First-principles data

According to r²SCAN, oxygen vacancy in amorphous In–Ga–Zn–O (In:Ga:Zn = 1:3:6) (sample #4, 154 atoms) (remark: a learned potential made the glass; not checked against measurements) has an arithmetic mean of the locally relaxed energies at all O sites, relative to the lowest-energy form found, at charge +2 of 1.45 eV and a standard deviation of the energy over all oxygen sites, charge +2, each only locally relaxed of 0.70 eV.

According to r²SCAN, V_O in a-In-Ga-O (In:Ga = 3:1) (sample #6, 180 atoms) (remark: a learned potential made the glass; not checked against measurements) has an arithmetic mean of the locally relaxed energies at all O sites, relative to the lowest-energy form found, at charge +2 of 1.25 eV and a standard deviation of the energy over all oxygen sites, charge +2, each only locally relaxed of 0.67 eV.

According to r²SCAN, interstitial H in amorphous In-Ga-Zn-O with an In:Ga:Zn atomic ratio of 2:1:3 (sample #1, 162 atoms) (remark: a learned potential made the glass; not checked against measurements) has a mean O-site energy relative to the most stable form identified, over all O sites, +1 charge state of 1.03 eV and a σ(E) across all O sites at charge +1 of 0.41 eV.

At the r²SCAN level, interstitial H in amorphous In-Ga-Zn-O with an In:Ga:Zn atomic ratio of 1:4:1 (sample #8, 174 atoms) (remark: a learned potential made the glass; not checked against measurements) shows a mean O-site energy relative to the most stable form identified, over all O sites, +1 charge state of 1.04 eV and a σ(E) across all O sites at charge +1 of 0.37 eV.

According to r²SCAN, interstitial H in amorphous In-Ga-Zn-O with an In:Ga:Zn atomic ratio of 1:3:2 (sample #6, 168 atoms) (remark: a learned potential made the glass; not checked against measurements) has a mean O-site energy relative to the most stable form identified, over all O sites, +1 charge state of 0.79 eV and a σ(E) across all O sites at charge +1 of 0.37 eV.

At the r²SCAN level, low-density amorphous InGaZnO₄ (4.75 g/cm³) with an O vacancy (sample #8, 168 atoms) (remark: a learned potential made the glass; not checked against measurements) shows an arithmetic mean of the locally relaxed energies at all O sites, relative to the lowest-energy form found, at charge +2 of 2.03 eV and a standard deviation of the energy over all oxygen sites, charge +2, each only locally relaxed of 0.75 eV.

At the r²SCAN level, H_i in a-In-Ga-O (In:Ga = 1:2) (sample #1, 180 atoms) (remark: a learned potential made the glass; not checked against measurements) shows a mean O-site energy relative to the most stable form identified, over all O sites, +1 charge state of 0.95 eV and a σ(E) across all O sites at charge +1 of 0.42 eV.

According to r²SCAN, oxygen vacancy in amorphous In–Ga–Zn–O (In:Ga:Zn = 2:1:1) (sample #3, 171 atoms) (remark: a learned potential made the glass; not checked against measurements) has an arithmetic mean of the locally relaxed energies at all O sites, relative to the lowest-energy form found, at charge +2 of 1.44 eV and a standard deviation of the energy over all oxygen sites, charge +2, each only locally relaxed of 0.52 eV.

At the r²SCAN level, H_i in a-In-Ga-O (In:Ga = 2:1) (sample #4, 180 atoms) (remark: a learned potential made the glass; not checked against measurements) shows a mean O-site energy relative to the most stable form identified, over all O sites, +1 charge state of 0.88 eV and a σ(E) across all O sites at charge +1 of 0.43 eV.

At the r²SCAN level, interstitial H in amorphous In-Zn oxide (In:Zn = 1:1) (162-atom sample no. 2) (remark: a learned potential made the glass; not checked against measurements) shows a mean O-site energy relative to the most stable form identified, over all O sites, +1 charge state of 0.73 eV and a σ(E) across all O sites at charge +1 of 0.33 eV.

According to r²SCAN, interstitial H in amorphous In-Zn oxide (In:Zn = 2:1) (168-atom sample no. 7) (remark: a learned potential made the glass; not checked against measurements) has a mean O-site energy relative to the most stable form identified, over all O sites, +1 charge state of 0.79 eV and a σ(E) across all O sites at charge +1 of 0.39 eV.

According to r²SCAN, interstitial H in amorphous In-Ga-Zn-O with an In:Ga:Zn atomic ratio of 3:2:1 (sample #3, 174 atoms) (remark: a learned potential made the glass; not checked against measurements) has a mean O-site energy relative to the most stable form identified, over all O sites, +1 charge state of 0.88 eV and a σ(E) across all O sites at charge +1 of 0.32 eV.